{"formula": "In3GaAsSb3", "sg": "Cm", "xc": "N12", "cell volume per atom [A^3/atom]": 32}
{"formula": "In2GaTe2Se", "sg": "No. 5", "case": "Se-site Cl, 1 in 5", "xc": "PET-MAD-S 1.6 (machine-learned potential)", "substitutional energy [eV]": -0.3}
{"formula": "NbAsTe", "sg": "No. 12", "case": "Nb-site W, 1 in 10", "xc": "r²SCAN+SOC", "N(E) within ~0.4 eV of EF [states/eV per atom]": 0.590}
{"formula": "Sb5Se5S2", "sg": "No. 12", "case": "(100) surface, 13.1 Å film", "xc": "PBEsol", "avg. NN distance rNN [Å]": 2.611, "distance between the top and bottom atomic planes of the slab [Å]": 13.78, "min. internuclear distance [Å]": 2.465}
{"formula": "TiTaC", "sg": "No. 156", "xc": "PBEsol", "cell volume per atom [A^3/atom]": 13}
{"formula": "Al8PAs3Sb4", "sg": "C2", "xc": "r²SCAN", "a [Å]": 8.354, "b lattice parameter [Å]": 11.75, "unit-cell parameter c [Å]": 8.359}
{"formula": "Y3Sb2S", "sg": "No. 164", "case": "(10-10) surface, 14.4 Å film", "xc": "MVS", "computed Eg [eV]": 0.0}
{"formula": "YZn3N3", "sg": "No. 194", "case": "N-site Si (6-fold site), 4.17% Si", "xc": "TM", "computed ε(lowest unoccupied) − ε(highest occupied) [eV]": 0.000}
{"formula": "Ba2ScO4", "sg": "I4/mmm", "case": "(100) surface, 4.1 Å film", "xc": "HSE06", "work function [eV]": 4.7}
{"formula": "KLiCrO4", "sg": "I-4", "case": "W substituting for Cr, 1 in 4", "xc": "AM05", "computed max. energy gap near EF [eV]": 3.093, "computed ε(lowest unoccupied) − ε(highest occupied) [eV]": 3.093}
{"formula": "ScIr6Si4", "sg": "P-6m2", "case": "neutral Ir vacancy (4-fold site), 33-atom cell", "xc": "PBEsol", "N(E) within ~0.4 eV of EF [states/eV per atom]": 0.346}
{"formula": "In4Se3S", "sg": "No. 6", "case": "neutral Se vacancy (site 1 of 3), 32-atom cell", "xc": "sX-LDA", "computed max. energy gap near EF [eV]": 0.956, "computed ε(lowest unoccupied) − ε(highest occupied) [eV]": 0.956}
{"formula": "HfZrS4", "case": "sheet", "xc": "MS0", "E_vac − E_VBM [eV]": 6.8}
{"formula": "TiRhAs", "sg": "No. 216", "xc": "N12-SX", "computed Eg [eV]": 1.7}
{"formula": "Sn3Ge5", "sg": "No. 115", "case": "neutral Ge vacancy (next to 4 Ge), 32-atom cell", "xc": "r²SCAN", "average outward displacement of the defect's nearest neighbors [Å]": -0.295, "maximum host-atom displacement [Å]": 0.336}
{"formula": "MoIr2Rh", "sg": "No. 63", "case": "Rh-site Cu, 1 in 8", "xc": "HSE06", "N(E) within ~0.4 eV of EF [states/eV per atom]": 0.510}
{"formula": "C15 TaCr2", "case": "Cr-site Na, 1 in 16", "xc": "MACE-MPA-0 (machine-learned potential)", "substitutional energy [eV]": 4.7}
{"formula": "M-GdTaO4", "case": "O-site P (3-fold site), 1 in 16", "xc": "r²SCAN", "total magnetization of the cell [Bohr magnetons]": 29, "maximum site-projected spin moment [Bohr magnetons]": 6.798}
{"formula": "V5Pd7", "sg": "No. 12", "xc": "TM", "remark": "doubtful: it includes the strain energy of another functional's geometry", "formation enthalpy [eV/atom]": -0.2}
{"formula": "Rh6BSn4", "sg": "No. 194", "case": "B-site P, 1 in 4", "xc": "HSE06", "substitutional energy [eV]": 0.2}
{"formula": "Pt5NiGeSi2", "sg": "No. 119", "xc": "PET-OMat-S (machine-learned potential)", "C44 [GPa]": 49.44, "Hill-averaged Poisson ratio": 0.366, "longitudinal wave speed cL in a polycrystal [km s⁻¹]": 4.252, "polycrystalline transverse sound velocity [km s⁻¹]": 1.955, "Debye characteristic temperature from elastic data [K]": 261.7}
{"formula": "Sr2PdTeO6", "sg": "C2/m", "xc": "PBEsol", "formation enthalpy [eV/atom]": -1.9}
{"formula": "YGa2AlN4", "sg": "No. 25", "xc": "r²SCAN", "formation enthalpy [eV/atom]": -1.0}
{"formula": "La2Pt3Zn4In", "sg": "No. 115", "case": "neutral La self-interstitial, 30-atom cell", "xc": "r²SCAN", "N(E) within ~0.4 eV of EF [states/eV per atom]": 0.527}